GaN, (Ca_Ga–As_N) defect complex, charge 0, spin 1/2, about C3v symmetry, nucleus: Ga with 4 N at 1.94 to 1.95 Å, 4.52 Å from the atom with the most spin, mean of 6 alike
functional: PBEsol on HSE06 geometries
C_Q(⁶⁹Ga): 3.19 MHz
Voronoi spin population of the atom: 0.002 electrons

beta-Ga₂O₃ [C2/m], (Ca_Ga–Be_Ga) defect complex, charge -1, spin 1/2, on the Ga site with 4 O at a mean 1.84 Å and the Ga site with 6 O at a mean 2.00 Å, about C1 symmetry, nucleus: Ga with 4 O at 1.84 to 1.87 Å, 2.92 Å from the atom with the most spin
functional: DD-PBE0 on HSE06 geometries
C_Q(⁶⁹Ga): 21.7 MHz
Voronoi spin population of the atom: -0.002 electrons